Computed values

NaBa2Ni3O6 (C2/m) was studied in r²SCAN+U, where its ΔHf equals -1.8 eV/atom.

Ni12CuAl3 (P4/mmm) was studied in r2SCAN, where its ΔHf equals -0.3 eV/atom.

As measured, NdSb (Fm-3m) has a formation enthalpy of -58.8 kcal/mol (NaCl type). Within r²SCAN+rVV10, B1 neodymium monoantimonide is found to have a ΔHf of -1.4 eV/atom.

Within r2SCAN, Lu4Zr3O12 (P-1) is found to have a ΔHf of -3.8 eV/atom.

La4Hf3O12 (P-1) was studied in r2SCAN, where its ΔHf equals -3.7 eV/atom.

MgHfNiIr (F-43m) was studied in r2SCAN, where its ΔHf equals -0.6 eV/atom.

Y3N2S (P-3m1) was studied in r2SCAN, where its ΔHf equals -2.1 eV/atom.

Mn2CrS6 (C2/m) was studied in r²SCAN+rVV10, where its ΔHf equals -0.8 eV/atom.

Within r2SCAN, Ta8Pt (I4/mmm) is found to have a ΔHf of -0.2 eV/atom.

Experimentally, AuCl (I41/amd) has a formation enthalpy of -8.6 kcal/mol (298 K). Within r²SCAN+rVV10, AuCl (gold monochloride) (I41/amd) is found to have a ΔHf of -0.3 eV/atom.

HfNiBC (P4/nmm) was studied in r2SCAN, where its ΔHf equals -0.7 eV/atom.

Within r2SCAN, Ba3In2PaO9 (P-3m1) is found to have a ΔHf of -2.8 eV/atom.

CoSbF5 (C2/c) was studied in r²SCAN+U, where its ΔHf equals -2.4 eV/atom.

Within r2SCAN, VMo5 (Cmmm) is found to have a ΔHf of -0.1 eV/atom.

CsK2InBi2 (Ibam) was studied in r²SCAN+rVV10, where its ΔHf equals -0.5 eV/atom.

Within r2SCAN, Cu2MnGeSe4 (I-42m) is found to have a ΔHf of -0.5 eV/atom.

Within r2SCAN, Mg5Ag12Al2 (C2/m) is found to have a ΔHf of -0.1 eV/atom.

Within r²SCAN+U+rVV10, C8H16CoO12 (P-1) is found to have a ΔHf of -0.9 eV/atom.

Within r2SCAN, FeRh5Pt4 (P4/mmm) is found to have a ΔHf of -0.1 eV/atom.

Within r²SCAN+rVV10, Cs3Rb2NpS6 (C2/m) is found to have a ΔHf of -1.3 eV/atom.

DyPSeS3 (P-1) was studied in r²SCAN+rVV10, where its ΔHf equals -1.2 eV/atom.

Within r2SCAN, La2GaSi (Amm2) is found to have a ΔHf of -0.8 eV/atom.

Sc5Rh4Zn (P4/mmm) was studied in r2SCAN, where its ΔHf equals -0.9 eV/atom.

Within r2SCAN, NbAl10 (Fd-3m) is found to have a ΔHf of -0.1 eV/atom.